a-InGaZnO4 model prepared by cooling at 3 K/ps, Zn atom (neighbours O at 2.02, 2.06, 2.07 and 2.12 Å; H at 1.72 Å; nearest metal Zn at 2.82 Å; 1.72 Å from the defect) at an O vacancy holding one H (charge +1; as H on metal; the missing O was bonded to 2 Ga and 1 Zn; nearest metals Ga at 1.8 Å, Ga at 2.0 Å, Zn at 2.7 Å, Zn at 2.9 Å and Zn at 3.2 Å) by HSE06 on r²SCAN geometries (remark: such values missed their lab check; a learned potential made the glass) -> QCC C_Q for Zn-67 17.7 MHz, η_Q 0.25